{"compound": "ScTiFe3Ge", "space_group": "P63mc", "method": "r²SCAN", "computed band gap [eV]": 0.00}
{"compound": "PdF4", "space_group": "I4_1/a, No. 88", "method": "HSE", "computed band gap [eV]": 0.94}
{"compound": "La2SnSe3", "space_group": "P-4m2, No. 115", "method": "HSE", "computed band gap [eV]": 0.27}
{"compound": "Cs3Fe4(PO4)4", "space_group": "Pm, No. 6", "method": "r²SCAN", "computed band gap [eV]": 0.00}
{"compound": "Bi2Si2O5", "space_group": "C2, No. 5", "method": "HSE", "computed band gap [eV]": 1.22}
{"compound": "Sc2PtC", "space_group": "P6_3/mmc, No. 194", "method": "HSE", "computed band gap [eV]": 0.35}
{"compound": "RbPbF3", "space_group": "Pnma, No. 62", "method": "HSE", "computed band gap [eV]": 5.39}
{"compound": "KCuSc2S4", "space_group": "Cmcm, No. 63", "method": "HSE", "computed band gap [eV]": 1.63}
{"compound": "Ag2SnTe2", "space_group": "P2/c", "method": "HSE", "computed band gap [eV]": 0.59}
{"compound": "Mg3Ag2", "space_group": "P4132", "method": "r²SCAN", "computed band gap [eV]": 0.00}
{"compound": "AgSbCl", "space_group": "P-3m1, No. 164", "method": "HSE", "computed band gap [eV]": 0.90}
{"compound": "cubic perovskite PbZrO3", "method": "HSE06 with spin-orbit coupling", "computed band gap [eV]": 3.10}
{"compound": "Ba4Cu2InVO10", "space_group": "Fmm2, No. 42", "method": "r²SCAN", "computed band gap [eV]": 0.61}
{"compound": "CaMg9O10", "space_group": "Cmmm, No. 65", "method": "r²SCAN", "computed band gap [eV]": 5.02}
{"compound": "K2Cu2GeS4", "space_group": "C222, No. 21", "method": "HSE", "computed band gap [eV]": 2.06, "measured": "K2Cu2GeS4 (monoclinic): band gap = 2.3 eV (single crystal)"}
{"compound": "SiH2F2", "space_group": "P-43m, No. 215", "method": "HSE", "computed band gap [eV]": 7.59}